First-principles data

compound  case  functional  remark  maximum possible log10 k∞ at 200 °C, k∞ in s⁻¹  maximum possible log10 k∞ at 300 °C, k∞ in s⁻¹  maximum possible log10 k∞ at 400 °C, k∞ in s⁻¹
the gas-phase reaction ReH(CO)5 → Re(CO)5 + H  -  a collision-limit estimate on r2SCAN-D4//PBE0-D3(BJ)  not checked against measurements  -15.9  -10.2  -6.2
gas-phase reaction Si(OMe)3(acac) → Si(OMe)3 + acac  acac: acetylacetonato  a collision-limit estimate on r2SCAN-D4//PBE0-D3(BJ)  not checked against measurements  -23.4  -15.6  -10.1